Au1 La2 Pt4 Sn3 (space group P-4m2); DFT-r2SCAN; unscreened Drude plasma frequency ħω_p: 4.14 eV; smallest principal Drude plasma energy ħω_p: 2.50 eV; energy of the lowest plasmon mode: 11.80 eV; plasmonic figure of merit −ε′/ε″ at 633 nm: 0.03; percentage of solar radiation absorbed by an opaque slab: 43 %; visible light transmittance of a 10 nm film: 32 %